{"compound": "Zn5SSe4", "space_group": "R3m", "system": "(0001)-plane biaxial strain: -0.5%", "method": "PET-MAD-S 1.6+D3(BJ) (machine-learned potential)", "E(ε) − E(0) [meV per atom]": 0.479, "average in-plane normal stress (+ tensile, − compressive) [GPa]": -0.704}
{"compound": "GeSi3O8", "space_group": "C2", "system": "-1.5% [010] uniaxial strain, lateral dimensions fixed", "method": "PET-MAD-S 1.6 (machine-learned potential)", "E(ε) − E(0) [meV per atom]": 0.502, "uniaxial stress σ (positive in tension) [GPa]": -0.738}
{"compound": "PtPdSi2", "space_group": "Pmc21", "system": "+2% [001] uniaxial strain, lateral dimensions fixed", "method": "PET-MAD-S 1.6 (machine-learned potential)", "E(ε) − E(0) [meV per atom]": 4.133, "uniaxial stress σ (positive in tension) [GPa]": 4.368}
{"compound": "Pd3Ni5", "space_group": "Pm", "system": "(001)-plane biaxial strain: -1.2%", "method": "MEAM (force field)", "E(ε) − E(0) [meV per atom]": 4.556, "average in-plane normal stress (+ tensile, − compressive) [GPa]": -4.962}
{"compound": "In2GaAlO6", "space_group": "R3", "system": "biaxially strained by +4.5% in the (10-10) plane, cell otherwise fixed", "method": "PBEsol", "E(ε) − E(0) [meV per atom]": 52.21, "average in-plane normal stress (+ tensile, − compressive) [GPa]": 15.30}
{"compound": "In5PAs4", "space_group": "I-4", "system": "-3% [100] uniaxial strain, lateral dimensions fixed", "method": "PBE", "E(ε) − E(0) [meV per atom]": 6.645, "uniaxial stress σ (positive in tension) [GPa]": -2.499}
{"compound": "Hf2ZrS6", "space_group": "R-3", "system": "(0001)-plane biaxial strain: -1%", "method": "PBE+D3(BJ)", "E(ε) − E(0) [meV per atom]": 2.435, "average in-plane normal stress (+ tensile, − compressive) [GPa]": -1.735}
{"compound": "FeNiS4", "space_group": "P2/m", "system": "+1% strain applied along the [100] axis", "method": "MACE-MPA-0 (machine-learned potential)", "E(ε) − E(0) [meV per atom]": 0.691, "uniaxial stress σ (positive in tension) [GPa]": 1.618}